Formula  Case  Functional  Remark  Shortest axis of the pseudocubic unit cell [angstrom]  Intermediate pseudocubic lattice parameter [angstrom]  Longest pseudocubic lattice constant [angstrom]
tetragonal (P42/nmc) HfO2 with Al on 12.5% of the cation sites and compensating vacancies on 3.12% of the O sites  clamped to the polar phase's (001) plane at +2% biaxial strain, in its own lowest orientation, one quasi-random Hf28Al4O62 cell  r2SCAN+rVV10  not checked against measurements; the tetragonal cell is distorted, and is tetragonal only on average  4.962  5.073  5.353